DFT results

AM05 predicts that HfSTe (P3m1, trigonal) (uniaxial strain ε = +1% along [11-20]) has a density of states within about 0.2 eV of the Fermi level of 0.209 states/eV per atom and a mean Fermi velocity of 3.833 10⁵ m/s. SCAN gives BaRhAgAs2 (I-4m2) (-3% biaxial strain in the (001) plane) a density of states within about 0.2 eV of the Fermi level of 0.778 states/eV per atom. RPBE predicts that WMo3Ir2Pt2 (Pmm2) has a density of states within about 0.2 eV of the Fermi level of 0.520 states/eV per atom. r²SCAN gives hcp Nb (P6₃/mmc, hexagonal) a density of states within about 0.2 eV of the Fermi level of 1.334 states/eV per atom and a mean Fermi velocity of 4.767 10⁵ m/s. TPSS predicts that Si₄CGe₃ (Amm2, orthorhombic) has a density of states within about 0.2 eV of the Fermi level of 0.124 states/eV per atom. r²SCAN gives AgAl (Pm) (+3% biaxial strain in the (001) plane) a density of states within about 0.2 eV of the Fermi level of 0.277 states/eV per atom and a mean in-plane stress, positive in tension of 4.065 GPa. GGA-PBEsol predicts that CuSrH3 (Pm-3m) has a density of states within about 0.2 eV of the Fermi level of 0.050 states/eV per atom. revTPSS gives Fe₂Pt₃Ni₃ (P4mm, tetragonal) (uniaxial strain ε = +2% along [001]) a density of states within about 0.2 eV of the Fermi level of 0.785 states/eV per atom, a spin polarisation near the Fermi level of -54.56 % and a largest spin moment on one atom of 3.094 μB. LDA predicts that a sheet of LaI2 has a density of states within about 0.2 eV of the Fermi level of 0.370 states/eV per atom. GGA-PBEsol gives L10 AuCu (P4/mmm) (+2% biaxial strain in the (001) plane) a density of states within about 0.2 eV of the Fermi level of 0.318 states/eV per atom, a mean Fermi velocity of 10.89 10⁵ m/s, an energy relative to the unstrained cell of 2.792 meV/atom and a mean in-plane stress, positive in tension of 1.459 GPa. GGA-PBE gives permingeatite (Cu₃SbSe₄) (+3% biaxial (001) strain at constant perpendicular cell length) a density of states within about 0.2 eV of the Fermi level of 0.522 states/eV per atom, an energy relative to the unstrained cell of 15.77 meV/atom and a mean in-plane stress, positive in tension of 3.140 GPa. LDA predicts that Ni₃Cu₃Sn₂ (R3m, rhombohedral) (at 1.5 GPa) has a density of states within about 0.2 eV of the Fermi level of 0.446 states/eV per atom.